DFT results

formula  case  theory  remark  est. post-escape outward K.E. of H (recoil energy 3.333 eV) [eV]  est. post-escape outward K.E. of H (recoil energy 4.746 eV) [eV]
dimerized Si<sub>0.5</sub>Ge<sub>0.5</sub>(100) (2×1) precovered with one H per dimer atom and loaded with an additional 0.8 HF per nm²  recoil ejection of H from the surface, primary knock-on atom H in the topmost position, 1 H–Ge bond to the slab, directed along the normal toward vacuum, 1.22 nm² cell, 0 K  r2SCAN molecular dynamics  not checked against measurements  0.09  1.53